DFT results

- hydroxylated β-Ga$_2$O$_3$(010) at a terminal OH coverage of 5.8 nm⁻² and a bridging OH coverage of 5.8 nm⁻², adsorbed product of the step OH* + H2S → SH* + H2O, adsorbate coverage of 0.73 per nm²: r2SCAN on r2SCAN+rVV10 geometries (remark: the product may have lower forms) shift of the vacuum level by the adsorbate (relative to the adsorbate-free surface) 0.14 eV